- Hf3Zr3FeAl2 (space group #189): r²SCAN formation enthalpy -0.24 eV/atom
- SrMgInSn2 (space group #119): r²SCAN ρλ product along the least favorable axis 34.3 ×10⁻¹⁶ Ω m²